Task: estimate the DFT (r2SCAN) result for B2 GaRu (210).
Answer: E_surf 2.2 J/m2

Q: What does VASP (PBEsol with hybrid band edges) give for Ge with 25% Si, doped with 10^19.45 cm⁻³ In, grown at 900 °C?
A: The base-10 logarithm of the hole concentration per cm³ is 19.45, the log₁₀ of the charge carried by compensating defects in e per cm³ is 13.66 and the log₁₀ solid solubility (cm⁻³) is 19.07.

Task: estimate the DFT (r2SCAN) result for Si: the Si(001) surface with 1 B, 1 P and 1 H added, and 1 Si removed, structure 7e01d6.
Answer: energy relative to the initial configuration -0.32 eV

Q: What does DFT-PBE give for a surface with H3C–Si(O)(O)–Si–H dimers under −1.5% strain?
A: The strain and steric energy penalty is 0.93 eV per dimer and the ionization potential is 3.92 eV.